Simulation summary

With rigid-ion Morse (force field), we obtain for Ba$_2$TiSnO$_6$ [P4/mmm, tetragonal] (-1.5% biaxial strain in the (001) plane) an E(ε) − E(0) of 5.166 meV/atom and a ⟨σ$_∥$⟩ (tension positive) of -4.236 GPa.